First-principles data

Calculations on Fe2HfB2 [I4/mmm, tetragonal] (+1.5% biaxial strain in the (001) plane) with GGA-PBEsol yield a net spin moment of 0.0 μ_B/atom. With SOGGA, we obtain for rocksalt cobaltous oxide (-1.6% biaxial strain in the (110) plane) (remark: not the ground state) a net spin moment of 1.4 μ_B/atom. With OFR2, we obtain for Ni2Co3Ru5 [Amm2] (Amm2 order with 60% unlike pairs) a net spin moment of 0.4 μ_B/atom. With LDA, we obtain for NiPdPt2Co2 [P4mm, tetragonal] (-0.75% biaxial strain in the (001) plane) a net spin moment of 0.9 μ_B/atom.